Crystal	System	Theory	Remark	Result
buckled-dimer Si0.5Ge0.5(100)p(2×2) surface without adsorbates	C atom (bonded to H and 2 O) of intact adsorbed HCOOH, coverage 0.82 per nm²	r²SCAN on r²SCAN+rVV10 geometries	one random arrangement of the alloy; less sure, as electrons probably drifted into a level that the hole pulls down	Bader charge of C (with the core hole, counting its charge) 0.40 e; adsorbate's gain of Bader electrons with the core hole (which overstates the charge transfer) 0.87
OH-terminated amorphous HfO2 (6.7 OH nm⁻²)	C atom (in C12H29N3Ta; bonded to 3 H and C; one of 7 alike) of the adsorbed product of the step O-H* + Ta(NtBu)(NEt2)3 → O-Ta(NtBu)(NEt2)2* + HNEt2, coverage 0.84 per nm²	r²SCAN on r²SCAN+rVV10 geometries	one small patch, and a learned potential made the glass; the product may have lower forms	Bader charge of C (ground state) 0.05 e; Bader charge of C (with the core hole, counting its charge) -1.08 e; adsorbate's gain of Bader electrons with the core hole (which overstates the charge transfer) 0.09; range of the initial-state C 1s shifts over the like atoms (highest less lowest) 0.61 eV
low-cristobalite SiO2 (101) facet terminated by single silanols at 4.9/nm²	C atom (in C8H17FeN2; bonded to 3 H and C; C-C 1.50 Å) of the adsorbed product of the step O-H* + Fe(iPr-amd)2 → O-Fe(iPr-amd)* + HiPr-amd (iPr-amd = N,N'-diisopropylacetamidinato), coverage 0.61 per nm²	r²SCAN on r²SCAN+rVV10 geometries	the product may have lower forms; less sure, as electrons probably drifted into a level that the hole pulls down	Bader charge of C (with the core hole, counting its charge) -1.13 e; adsorbate's gain of Bader electrons with the core hole (which overstates the charge transfer) 0.10
(0001) surface of ruthenium with every fcc hollow occupied by one hydrogen atom	C atom (in a molecule with no bond to the surface; bonded to H and 2 C; one of 5 alike) of intact adsorbed benzaldehyde, coverage 0.99 per nm²	r²SCAN on r²SCAN+rVV10 geometries	a charge-transfer final state, so the main line may lie higher	Bader charge of C (with the core hole, counting its charge) -1.26 e; adsorbate's gain of Bader electrons with the core hole (which overstates the charge transfer) 0.66
4H-silicon carbide	pair made of substitutional magnesium on the silicon site and a missing carbon atom, 4H polytype, charge 0, on the C site with 4 Si at 1.88 to 1.90 Å and the Si site with 4 C at 1.88 to 1.89 Å	r²SCAN	the vacancy's electrons may be shared out unevenly	Bader charge of C (mean over 2 atoms 3.6 Å from the defect's centre) -2.71 e; Bader charge of C (mean over 2 atoms 3.8 Å from the defect's centre) -2.71 e
Si(100)-(2×1) with two F atoms per dimer, one at each end	C atom (in C6H18N3Sn; bonded to 3 H and N; one of 6 alike) of reacted Sn(NMe2)4 (split into C6H18FN3Sn (with F from the slab, with no bond to the surface) and C2H6N (on Si)), coverage 0.85 per nm²	r²SCAN on r²SCAN+rVV10 geometries	other products may be lower	Bader charge of C (ground state) 0.43 e; Bader charge of C (with the core hole, counting its charge) -0.75 e; adsorbate's gain of Bader electrons with the core hole (which overstates the charge transfer) 0.11; range of the initial-state C 1s shifts over the like atoms (highest less lowest) 0.23 eV
amorphous Al2O3 bearing 7.2 fluorine atoms per square nanometer	C atom (bonded to H and 2 C) of intact adsorbed hexafluoroacetylacetone (enol), coverage 0.90 per nm²	r²SCAN on r²SCAN+rVV10 geometries	one small patch, and a learned potential made the glass; the surface is metastable, as it has a lower form	Bader charge of C (ground state) 0.24 e
TiN(111) with a full NH adlayer extending the nitrogen sublattice	C atom (bonded to 3 H and Al; one of 2 alike) of intact adsorbed AlMe2(OiPr), coverage 1.08 per nm²	r²SCAN on r²SCAN+rVV10 geometries	an idealized termination; the hole is probably overscreened in this small cell	Bader charge of C (with the core hole, counting its charge) -1.34 e; adsorbate's gain of Bader electrons with the core hole (which overstates the charge transfer) 0.27
clean W(110)	C atom (bonded to 2 H, C and Ru, and to W of the surface) of intact adsorbed RuCpEt(CO)2, coverage 0.88 per nm²	r²SCAN on r²SCAN+rVV10 geometries	-	Bader charge of C (ground state) -0.26 e; Bader charge of C (with the core hole, counting its charge) -1.08 e; adsorbate's gain of Bader electrons with the core hole (which overstates the charge transfer) 0.76
monoclinic zirconia	pair made of substitutional carbon on the oxygen site and substitutional carbon on the oxygen site, charge 0, on the O site with 4 Zr at 2.15 to 2.27 Å and the O site with 3 Zr at 2.05 to 2.16 Å, atom: C with 1 C at 1.37 Å and 3 Zr at 2.19 to 2.42 Å, part of the defect	r²SCAN	-	Bader charge of C (ground state) -0.92 e